Simulation summary

Formula & System & Method & Remark & Reaction energy ΔEr of the pristine film with HF, releasing H2O, per O replaced by 2 F (negative if favourable) [eV] & Change in ionization potential relative to the bare film (from the bulk VBM, averaged over both surfaces) [eV] \\
\hline
free-standing (010) slab of polar orthorhombic (Pca21) Hf0.5Zr0.5O2 with 6 cation layers & both faces modified, each with 2 × (2 F replacing one O) per 27 Å² cell, Hf and Zr occupying alternate planes, polar along c & HSE06 on r2SCAN+rVV10 geometries & not checked against measurements; the bare film is only metastable; it may have no barrier to the lower form; only metastable & -2.402 & 0.06 \\